Calculated properties

Formula, Symmetry, Functional, Result
Cu₂Te (copper(I) telluride), "C2/m, no. 12", r2SCAN+rVV10, energy per unit area required to peel a layer from the bulk 24.3 meV Å⁻²; energy per atom required to isolate a layer from the bulk 61 meV atom⁻¹; N(EF) of the monolayer 0.22 per eV per atom; work function W of the 2D sheet 4.36 eV; monolayer thickness excluding van der Waals radii 4.33 Å
Na3BiO(OH)4·2H2O, P-1, r2SCAN+rVV10, energy per unit area required to peel a layer from the bulk 43.3 meV Å⁻²; energy per atom required to isolate a layer from the bulk 51 meV atom⁻¹; exfoliation energy without layer relaxation 102.3 meV Å⁻²
C4H10N4Na2O7, P-1, r2SCAN+rVV10, energy per unit area required to peel a layer from the bulk 21.3 meV Å⁻²; energy per atom required to isolate a layer from the bulk 21 meV atom⁻¹; single-layer ionisation potential 4.85 eV; electron affinity of an isolated layer 1.67 eV
AsPO₄, "P2₁/m, no. 11", r2SCAN+rVV10, energy per unit area required to peel a layer from the bulk 25.0 meV Å⁻²; energy per atom required to isolate a layer from the bulk 62 meV atom⁻¹; single-layer ionisation potential 7.46 eV; electron affinity of an isolated layer 2.01 eV
C₁₀H₆CaN₄O₄, "I4₁/amd, no. 141", r2SCAN+rVV10, energy per unit area required to peel a layer from the bulk 29.4 meV Å⁻²; energy per atom required to isolate a layer from the bulk 50 meV atom⁻¹; single-layer ionisation potential 5.17 eV; electron affinity of an isolated layer 1.96 eV; monolayer thickness excluding van der Waals radii 9.37 Å
Ti₂PS₁₀, "P2₁2₁2, no. 18", r2SCAN+rVV10, energy per unit area required to peel a layer from the bulk 14.7 meV Å⁻²; energy per atom required to isolate a layer from the bulk 49 meV atom⁻¹; single-layer ionisation potential 6.09 eV; electron affinity of an isolated layer 5.13 eV; monolayer thickness excluding van der Waals radii 8.24 Å
Ba₂NiPt, "R3m, no. 160", r2SCAN+rVV10, energy per unit area required to peel a layer from the bulk 37.5 meV Å⁻²; energy per atom required to isolate a layer from the bulk 153 meV atom⁻¹; N(EF) of the monolayer 0.67 per eV per atom; work function W of the 2D sheet 2.71 eV; net moment μ_net of the free-standing layer 1.28 μB per formula unit
Sr₂SeCl₂, "R-3m, no. 166", r2SCAN+rVV10, energy per unit area required to peel a layer from the bulk 9.8 meV Å⁻²; energy per atom required to isolate a layer from the bulk 33 meV atom⁻¹; exfoliation energy from a more stable stacking 14.9 meV Å⁻²; single-layer ionisation potential 6.67 eV